N on O's site with added H near the interface of amorphous Al2O3 on β-Ga2O3(-201), β-Ga2O3, d = 1.1 Å from interface 1
functional: HISS
remark: one site in one model; shallow levels aren't counted; the passivant doesn't stay bonded at the defect; includes a wider rearrangement of the stack
stable charge state at E_F = VBM of β-Ga2O3: 2 e
preferred charge state for Fermi level at CBM (β-Ga2O3): 0.00 e